First-principles data

formula & system & method & remark & result \\
\hline
amorphous In-Zn oxide (In:Zn = 1:5) & O atom (of a hydroxyl; neighbours Zn at 1.97 Å (which has 5 O), Zn at 2.03 Å (5 O), Zn at 2.10 Å (5 O); H at 0.969 Å; 0.97 Å from the defect) at interstitial H (charge +1; as a hydroxyl; nearest metals Zn at 2.4 Å, Zn at 2.5 Å, Zn at 2.6 Å, Zn at 2.6 Å and Zn at 2.7 Å), 1 eV broadening, energy scale calibrated to ZnO's measured peak & r2SCAN with a full core hole & not checked against measurements; a learned potential made the glass; includes a lasting rearrangement of the glass & O K-edge absorption cross section at the 1st of 2 peaks 1.02 Mb; peak absorption cross section at the oxygen K edge (2nd peak out of 2) 1.44 Mb \\
bare Ru(0001) & band of the skeletal bend at N bonded to two C and two Ru (mixed with the antisymmetric Ru-N stretch of N bonded to two C and two Ru; skeletal bend at Ru bonded to N and 9 Ru; the lower in wavenumber of 2 such; one mode per cell) at the reacting site after the step SiMe3* → SiMe2* + Me* (earlier: SiMe3(NMe2) dissociates at its bond to NMe2), 1.0 nm² cell & rev-vdW-DF2 & not checked against measurements; the product may have lower forms & I_IR per cell (E ⊥ surface) 0.0 km/mol \\
cubic diamond (carbon) & vacancy-mediated Sb diffusion on the C sublattice, path: the lowest for long-range travel, charge -1 & HSE & depends on the cell's size; the same calculation in r2SCAN missed its lab check & pressure derivative of the migration barrier, dE_m/dP 5.7 Å³; rate of change of the diffusion barrier with equibiaxial tensile strain in the (001) plane, lowest value over orientations -503 meV/%; maximum ∂E_m/∂ε_biax over orientations, (001) plane, tensile strain positive 120 meV/%; (∂E_m/∂ε)_min over orientations, uniaxial stress along [110], tension positive -249 meV/%; highest change in migration barrier per unit tensile strain over all orientations, uniaxial stress along [110] 356 meV/% \\
α-cristobalite SiO2(101) with 4.9 single silanols per nm² & band of the O-C stretch of CH3 bonded to O (mixed with the Si-O stretch of O bonded to C and Si; 3 modes per cell) at the reacting site after the step O-H* + Si(nPr)(OMe)3 → O-Si(OMe)3* + C3H8, 1.6 nm² cell & GGA-PBEsol & not checked against measurements; the product may have lower forms; rough, from few k-points & in-plane infrared intensity I_x + I_y per cell 690 km/mol \\
indium gallium oxide (amorphous, 2 In per 1 Ga) & O atom (bonded to 1 In and 2 Ga at 1.83 to 2.25 Å), pristine structure from quench run 8 & r²SCAN & such values missed their lab check; a learned potential made the glass & ¹⁷O quadrupolar coupling constant C_Q 5.48 MHz; quadrupolar asymmetry 0.31 \\
monoclinic gallium oxide & Mn_{Ga}, neutral defect on the octahedrally coordinated Ga site, 4 unpaired spins & HSE & - & 5th shortest Mn–O interatomic distance 2.08 Å; k_stretch(Mn–O) for the 5th nearest O 3.6 eV/Å²; 6th shortest Mn–O interatomic distance 2.22 Å; k_stretch(Mn–O) for the 6th nearest O 0.9 eV/Å² \\
am-In₂O₃ & O atom (neighbours In at 2.06 Å (which has 5 O), In at 2.08 Å (5 O), In at 2.08 Å (5 O); 2.52 Å from the defect) at an O vacancy (charge +2; the missing O was bonded to 4 In; nearest metals In at 2.4 Å, In at 2.4 Å, In at 2.4 Å, In at 2.5 Å and In at 3.1 Å) & r²SCAN & not checked against measurements; a learned potential made the glass; without the cell's charged background, about 0.2 eV higher per unit of positive charge; with the core hole its sign may differ & O 1s XPS binding energy shift (initial-state approximation) referenced to the mean of all O sites in the defect-free film 0.12 eV; defect-induced initial-state shift in the O 1s binding energy of the same atom 0.65 eV \\
hydroxylated (1̄11)-oriented monoclinic HfO₂ surface with 2.3 × 10¹⁴ terminal and 2.3 × 10¹⁴ bridging OH per cm² & band of the Hf-O stretch of OH bonded to Hf (mixed with the torsion of OH bonded to Hf; one mode per cell) at the reacting site before the step O-H* + SiMe3Cl → O-SiMe3* + HCl, cell area 1.3 nm² & r2SCAN+rVV10 & - & fraction of the band's vibrational character from the assigned motion 75 % \\
amorphous InGaZnO_x (In/Ga/Zn molar ratio 1/3/6) & O atom (bonded to 4 Zn; 2.93 Å from the defect) at an O vacancy with one H 2.9 Å away (charge -1; as H on metal; the missing O was bonded to 1 Ga and 2 Zn; the metals nearest to the vacant site are Ga at 1.5 Å, Zn at 1.7 Å, Zn at 1.8 Å, Zn at 2.7 Å and Ga at 3.3 Å) & LAK on r2SCAN geometries & such values missed their lab check; a learned potential made the glass; metals trap two of the electrons, and in HSE06 such forms are almost never as stable as charge +1 & ¹⁷O quadrupolar coupling constant C_Q 2.24 MHz \\
clean GaAs(110) surface after uptake of 11.8 Cl atoms/nm² & removal of one surface atom as GaCl3(g), 1.35 nm² surface cell & rev-vdW-DF2//r2SCAN+rVV10 & not checked against measurements; a rebuilt layer, which a real surface needn't reach; an upper bound & removal energy of the most easily removed site found, with surface species providing any ligands 0.84 eV \\
EtSH adsorbed on GaN(0001), with H on three in four of the top Ga atoms & adsorbed as the whole molecule, 0.95 per square nanometre & ωB97M-V//r2SCAN+rVV10 & not checked against measurements; the slab has an unscreened polarization field & adsorption energy, negative when adsorption is favourable -1.42 eV \\
product complex of the gas-phase ligand exchange Rh(Me-amd)(CO)2 + GeH4 → RhH(CO)2 + GeH3N(C(CH3)(NCH3))(CH3) & singlet; Me-amd: N,N'-dimethylacetamidinate & PBE0-D3(BJ)//ωB97X-D3(BJ) & not checked against measurements & H(298 K) − ΣH(free reactants, 298 K) -5.4 kJ mol⁻¹ \\
HCOOH* decomposition to COOH* + H* over Ir(111) in the presence of coadsorbed ethylcyclopentadienyl (EtCp) at 1.2 nm⁻² & surface cell area 1.61 nm² & RPBE//rev-vdW-DF2 & - & transition-state energy relative to the separately adsorbed products 1.17 eV \\
outward B migration at the mixed Mo/Si termination of tetragonal MoSi₂(110) & 1.9 B atoms/nm², from the lowest-energy site at a depth of 2.15–4.3 Å to the lowest-energy site within 2.15 Å below the surface & r2SCAN+rVV10 on rescaled rev-vdW-DF2 geometries & not checked against measurements; a lower minimum on the inner side makes the barrier from there higher; the saddle leads to a state with a displaced host atom & overall energy barrier without zero-point correction 1.30 eV \\
SiHI₂ adsorbed on an IrSi(011) slab (axes b < a < c), Si-terminated and precovered with 19.1 Ir per nm² & surface cell area 1.57 nm² & rev-vdW-DF2 & this method missed its lab check on clean surfaces; the surface itself rearranges; an adsorbed state may be short-lived & formation energy relative to HI(g), SiH₄(g) and H₂(g) -4.14 eV \\
exchange reaction PtHF₅(g) + AlH₃(g) → PtH₂F₄(g) + AlH₂F(g) & - & ωB97X-D3(BJ) & - & length of the reacting Al–H bond in the second reactant 1.59 Å; Mayer bond order (MBO) of the reactive Al–H bond in the second reactant 0.95; q_Hirshfeld(Al) in reactant 2 0.49 e \\